Computed values

According to LAK on r²SCAN geometries, a Zn atom (bonded to 4 O; 3.43 Å from the defect) at an O vacancy (charge +2; the missing O was bonded to 1 In and 3 Zn; nearest metals Zn at 2.2 Å, In at 2.3 Å, Zn at 2.5 Å, Zn at 2.5 Å and Zn at 3.4 Å) in In-Ga-Zn oxide (amorphous, 3:1:2 metal atomic ratio) (remark: such values missed their lab check; a learned potential made the glass) has a quadrupole coupling C_Q of ⁶⁷Zn of 26.2 MHz.
At the LAK on r²SCAN geometries level, a Zn atom (bonded to 4 O at 1.94 to 2.03 Å) in amorphous In-Ga-Zn oxide (In:Ga:Zn = 1:1:2) (defect-free, quenched sample 5) (remark: such values missed their lab check; a learned potential made the glass) shows a quadrupole coupling C_Q of ⁶⁷Zn of -20.6 MHz.
According to r²SCAN with semicore states, a Zn atom (bonded to 6 O at 1.95 to 2.46 Å) in In-Ga-Zn oxide (amorphous, 2:1:2 metal atomic ratio) (defect-free, quenched sample 4) (remark: such values missed their lab check; a learned potential made the glass) has a quadrupole coupling C_Q of ⁶⁷Zn of -26.6 MHz.
At the HSE06 on r²SCAN geometries level, a Zn atom (bonded to 3 O; to 4 O without the defect; 3.06 Å from the defect) at an O vacancy holding one H (charge -1; as H on metal; the missing O was bonded to 1 In and 3 Zn; nearest metals Zn at 1.8 Å, Zn at 2.2 Å, In at 2.3 Å, Zn at 2.5 Å and Zn at 3.1 Å) in amorphous In-Zn oxide (In:Zn = 1:5) (remark: such values missed their lab check; a learned potential made the glass; it may ionize in a larger cell; metals trap two of the electrons, and in HSE06 such forms are almost never as stable as charge +1) shows a quadrupole coupling C_Q of ⁶⁷Zn of 44.2 MHz.
At the r²SCAN with semicore states level, a Zn atom (bonded to 4 O at 1.96 to 1.99 Å) in amorphous In-Ga-Zn oxide (In:Ga:Zn = 1:1:4) (defect-free, quenched sample 3) (remark: such values missed their lab check; a learned potential made the glass) shows a quadrupole coupling C_Q of ⁶⁷Zn of 14.7 MHz.
According to LAK on r²SCAN geometries, a Zn atom (bonded to 4 O; 2.45 Å from the defect) at an O vacancy holding one H (charge +1; as H on metal; the missing O was bonded to 2 Ga and 2 Zn; nearest metals Ga at 1.7 Å, Zn at 2.5 Å, Zn at 2.7 Å, Zn at 3.4 Å and Ga at 3.6 Å) in amorphous Ga-Zn oxide (Ga:Zn = 1:2) (remark: such values missed their lab check; a learned potential made the glass; includes a lasting rearrangement of the glass) has a quadrupole coupling C_Q of ⁶⁷Zn of 23.7 MHz.
At the r²SCAN level, a Zn atom (bonded to 5 O; 3.13 Å from the defect) at interstitial H (charge -1; as H on metal; nearest metals Zn at 1.7 Å, In at 1.9 Å, In at 2.9 Å, Zn at 3.1 Å and In at 3.5 Å) in In-Ga-Zn oxide (amorphous, 5:1:3 metal atomic ratio) (remark: such values missed their lab check; a learned potential made the glass; usually not the lowest form at this charge; includes a lasting rearrangement of the glass) shows a quadrupole coupling C_Q of ⁶⁷Zn of 25.2 MHz and a field-gradient asymmetry η of 0.23.
According to HSE06 on r²SCAN geometries, a Zn atom (with a share of the trapped electrons; neighbours O at 1.94 and 2.13 Å; H at 1.86 Å; nearest metal Ga at 2.46 Å; 1.75 Å from the defect) at an O vacancy holding one H (charge -1; as H on metal; the missing O was bonded to 1 In, 2 Ga and 1 Zn; nearest metals Zn at 1.8 Å, Ga at 2.2 Å, Ga at 2.4 Å, In at 2.5 Å and Ga at 2.9 Å) in amorphous InGaZnO4 (remark: such values missed their lab check; a learned potential made the glass; it may ionize in a larger cell; metals trap two of the electrons, and in HSE06 such forms are almost never as stable as charge +1; includes a lasting rearrangement of the glass; the sign means little, as η is near 1) has a quadrupole coupling C_Q of ⁶⁷Zn of -20.9 MHz and a field-gradient asymmetry η of 0.98.
According to LAK on r²SCAN geometries, a Zn atom (neighbours O at 2.00, 2.03 and 2.04 Å; H at 1.70 Å; nearest metal Zn at 3.08 Å; 1.7 Å from the defect) at an O vacancy holding two H (charge 0; as two H on metals; the missing O was bonded to 1 In and 3 Zn; nearest metals Zn at 1.9 Å, Zn at 2.1 Å, In at 2.1 Å, Zn at 2.8 Å and Zn at 3.3 Å) in In-Ga-Zn oxide (amorphous, 3:1:1 metal atomic ratio) (remark: such values missed their lab check; a learned potential made the glass) has a quadrupole coupling C_Q of ⁶⁷Zn of -14.6 MHz and a field-gradient asymmetry η of 0.53.
According to r²SCAN, a Zn atom (neighbours O at 1.91, 1.92, 2.04 and 2.39 Å; nearest metal Zn at 2.97 Å; 2.15 Å from the defect) at an O vacancy (charge +2; the missing O was bonded to 1 In, 1 Ga and 1 Zn; nearest metals Zn at 2.1 Å, Ga at 2.7 Å, In at 2.9 Å, Zn at 3.4 Å and Ga at 3.5 Å) in In-Ga-Zn oxide (amorphous, 1:2:1 metal atomic ratio) (remark: such values missed their lab check; a learned potential made the glass; includes a lasting rearrangement of the glass) has a quadrupole coupling C_Q of ⁶⁷Zn of 31.7 MHz and a field-gradient asymmetry η of 0.55.
At the LAK on r²SCAN geometries level, a Zn atom (bonded to 4 O at 1.92 to 2.03 Å) in In-Ga-Zn oxide (amorphous, 4:2:3 metal atomic ratio) (defect-free, quenched sample 2) (remark: such values missed their lab check; a learned potential made the glass) shows a quadrupole coupling C_Q of ⁶⁷Zn of 17.5 MHz.
According to HSE06 on r²SCAN geometries, a Zn atom (with a share of the trapped electrons; neighbours O at 2.02, 2.03 and 2.22 Å; nearest metal Zn at 2.36 Å; 3.41 Å from the defect) at interstitial H (charge -1; as a hydroxyl; nearest metals Zn at 2.5 Å, Zn at 2.5 Å, Zn at 2.6 Å, Zn at 2.8 Å and Zn at 3.0 Å) in In-Ga-Zn oxide (amorphous, 1:3:6 metal atomic ratio) (remark: such values missed their lab check; a learned potential made the glass; it may ionize in a larger cell; metals trap two of the electrons, and in HSE06 such forms are almost never as stable as charge +1) has a quadrupole coupling C_Q of ⁶⁷Zn of -26.2 MHz and a field-gradient asymmetry η of 0.67.
At the HSE06 on r²SCAN geometries level, a Zn atom (bonded to 4 O at 1.98 to 2.05 Å) in amorphous In-Zn mixed oxide with a molar In-to-Zn ratio of 1:3 (defect-free, quenched sample 2) (remark: such values missed their lab check; a learned potential made the glass) shows a quadrupole coupling C_Q of ⁶⁷Zn of -14.3 MHz.
At the r²SCAN level, a Zn atom (bonded to 4 O; to 3 O without the defect; 3.63 Å from the defect) at an O vacancy (charge +2; the missing O was bonded to 4 Zn; nearest metals Zn at 2.4 Å, Zn at 2.5 Å, Zn at 2.5 Å, Zn at 2.7 Å and Zn at 3.6 Å) in amorphous Ga-Zn mixed oxide with a molar Ga-to-Zn ratio of 1:5 (remark: such values missed their lab check; a learned potential made the glass) shows a quadrupole coupling C_Q of ⁶⁷Zn of 28.7 MHz and a field-gradient asymmetry η of 0.53.
According to r²SCAN, a Zn atom (bonded to 5 O; 2.74 Å from the defect) at interstitial H (charge -1; as H on metal; nearest metals In at 1.8 Å, Zn at 2.3 Å, Zn at 2.6 Å, Zn at 2.7 Å and In at 3.2 Å) in amorphous In-Zn mixed oxide with a molar In-to-Zn ratio of 1:1 (remark: such values missed their lab check; a learned potential made the glass; usually not the lowest form at this charge) has a quadrupole coupling C_Q of ⁶⁷Zn of 20.7 MHz and a field-gradient asymmetry η of 0.76.
According to r²SCAN with semicore states, a Zn atom (bonded to 4 O at 1.95 to 2.09 Å) in amorphous In-Zn mixed oxide with a molar In-to-Zn ratio of 1:2 (defect-free, quenched sample 1) (remark: such values missed their lab check; a learned potential made the glass) has a quadrupole coupling C_Q of ⁶⁷Zn of 12.3 MHz.